First-principles data

With DFT (r2SCAN), we obtain for the recoil ejection of AlCl from the surface of clean Al(100) surface after addition of 3.1 Cl/nm² (kick along the outward normal to the group fragment of 1 Al and 1 Cl as a whole, which has 1 Al-Al and 2 Al-Cl bonds to the surface and whose Al lies 1.87 Å below the highest atom, 1.27 nm² cell at 0 K) a length of its Al-Al bond to the surface (before the kick) of 2.53 Å, a ⟨d(Al-Cl)⟩ to the surface before the kick of 2.27 angstrom, an Al-Cl bond distance internal to the group, pre-kick of 2.10 angstrom, a net charge of the group from Bader analysis before the impulse of 1.00 e, a Bader partial charge on the recoil aluminum atom before it is kicked of 1.80 e and an average Bader charge on the bonded Al neighbours prior to recoil of -0.22 e.